Simulation summary

r²SCAN+rVV10 gives the reaction O-WF5* + H2O → O-WF4(OH)* + HF (co-reactant's ligand exchange; following O-H* + WF6 → O-WF5* + HF; the grafted W is bonded to one O of the surface) on hydroxylated α-Al₂O₃(0001) (15.3 bridging OH nm⁻²) (1.37 nm² cell) a TS bond length of the new H-F bond of 1.11 angstrom, a TS bond length of the new W-O bond of 2.02 angstrom, a TS bond length of the scissile O-H bond of 1.23 angstrom, a TS bond length of the scissile W-F bond of 2.61 angstrom and a TS imaginary frequency (lower bound) of 311 cm⁻¹.